{"compound": "Sc2SSe2", "space_group": "Immm, orthorhombic", "method": "PET-OMat-S (machine-learned potential)", "Voigt–Reuss–Hill shear modulus [GPa]": 32.42, "aggregate Young's modulus Y (VRH) [GPa]": 80.98, "Voigt-Reuss-Hill Poisson ratio ν_VRH": 0.249}
{"compound": "Mg4Cd6Se3STe6", "space_group": "C2", "method": "SevenNet-0 (machine-learned potential)", "Voigt–Reuss–Hill shear modulus [GPa]": 11.58, "aggregate Young's modulus Y (VRH) [GPa]": 31.55, "maximum zone-centre vibrational frequency of the computational cell [cm-1]": 275.4, "mixing enthalpy with respect to I-4m2 Mg2Cd3Se2Te3 and I-4m2 Mg2Cd3S2Te3 [meV per atom]": -0.468, "Voigt-Reuss-Hill Poisson ratio ν_VRH": 0.363, "longitudinal sound velocity vl (polycrystalline) [km/s]": 3.412}
{"compound": "Li2TlAsS4", "space_group": "I-42m, tetragonal", "method": "PET-MAD-S 1.6 (machine-learned potential)", "Voigt–Reuss–Hill shear modulus [GPa]": 13.89, "aggregate Young's modulus Y (VRH) [GPa]": 36.25, "elastic modulus C11 [GPa]": 56.19, "elastic modulus C12 [GPa]": 29.83, "elastic modulus C13 [GPa]": 20.13, "elastic modulus C33 [GPa]": 36.83}
{"compound": "YHf4Ru5", "space_group": "P4/mmm, tetragonal", "method": "PET-OMAD-S (machine-learned potential)", "Voigt–Reuss–Hill shear modulus [GPa]": 85.48, "aggregate Young's modulus Y (VRH) [GPa]": 220.4, "elastic modulus C11 [GPa]": 348.5, "elastic modulus C12 [GPa]": 92.86, "elastic modulus C13 [GPa]": 89.37, "elastic modulus C33 [GPa]": 330.6}
{"compound": "Co2Pt5Ni3", "space_group": "C2/m", "method": "EAM (force field)", "Voigt–Reuss–Hill shear modulus [GPa]": 59.99, "aggregate Young's modulus Y (VRH) [GPa]": 165.1, "Voigt-Reuss-Hill Poisson ratio ν_VRH": 0.376, "longitudinal sound velocity vl (polycrystalline) [km/s]": 4.266, "shear sound speed (polycrystalline) [km/s]": 1.903, "Debye temperature (elastic) [K]": 273.8}
{"compound": "HfZr7S4", "space_group": "Cm, monoclinic", "method": "PET-OMat-S (machine-learned potential)", "Voigt–Reuss–Hill shear modulus [GPa]": 48.94, "aggregate Young's modulus Y (VRH) [GPa]": 128.4, "maximum zone-centre vibrational frequency of the computational cell [cm-1]": 312.1, "mixing enthalpy with respect to P63/mmc Hf2S and P63/mmc Zr2S [meV per atom]": 1.093, "Voigt-Reuss-Hill Poisson ratio ν_VRH": 0.312, "longitudinal sound velocity vl (polycrystalline) [km/s]": 5.266}
{"compound": "V2MoSe6", "space_group": "C2/m, monoclinic", "method": "rVV10", "Voigt–Reuss–Hill shear modulus [GPa]": 18.87, "aggregate Young's modulus Y (VRH) [GPa]": 49.65, "Voigt-Reuss-Hill Poisson ratio ν_VRH": 0.316}
{"compound": "TiHfNbC3", "space_group": "I4mm, tetragonal", "method": "PET-OMAD-S (machine-learned potential)", "Voigt–Reuss–Hill shear modulus [GPa]": 167.8, "aggregate Young's modulus Y (VRH) [GPa]": 412.1, "elastic modulus C11 [GPa]": 468.2, "elastic modulus C12 [GPa]": 190.5, "elastic modulus C13 [GPa]": 98.76, "elastic modulus C33 [GPa]": 561.7}
{"compound": "Bi2S2Se", "space_group": "Immm", "method": "DFT (PBEsol)", "Voigt–Reuss–Hill shear modulus [GPa]": 13.34, "aggregate Young's modulus Y (VRH) [GPa]": 36.01, "Voigt-Reuss-Hill Poisson ratio ν_VRH": 0.349, "longitudinal sound velocity vl (polycrystalline) [km/s]": 3.016, "shear sound speed (polycrystalline) [km/s]": 1.451, "Debye temperature (elastic) [K]": 157.4}
{"compound": "WO3", "space_group": "P4/nmm", "method": "DFT (PBEsol)", "Voigt–Reuss–Hill shear modulus [GPa]": 100.0, "aggregate Young's modulus Y (VRH) [GPa]": 254.7, "elastic modulus C11 [GPa]": 351.4, "elastic modulus C12 [GPa]": 207.5, "elastic modulus C13 [GPa]": 100.2, "elastic modulus C44 [GPa]": 60.82}
{"compound": "Sn6SiO8", "space_group": "F-43m, cubic", "method": "SevenNet-0 (machine-learned potential)", "Voigt–Reuss–Hill shear modulus [GPa]": 12.91, "aggregate Young's modulus Y (VRH) [GPa]": 33.11, "elastic modulus C11 [GPa]": 37.96, "elastic modulus C12 [GPa]": 19.01, "elastic modulus C44 [GPa]": 15.89, "Voigt-Reuss-Hill Poisson ratio ν_VRH": 0.282}
{"compound": "Mn3Al3Si2Ge", "space_group": "Fmm2, orthorhombic", "method": "DFT (r2SCAN)", "Voigt–Reuss–Hill shear modulus [GPa]": 144.3, "aggregate Young's modulus Y (VRH) [GPa]": 342.2, "mixing enthalpy with respect to I4mm MnAlSi and I4mm MnAlGe [meV per atom]": 8.312, "Voigt-Reuss-Hill Poisson ratio ν_VRH": 0.186, "longitudinal sound velocity vl (polycrystalline) [km/s]": 8.111, "shear sound speed (polycrystalline) [km/s]": 5.039}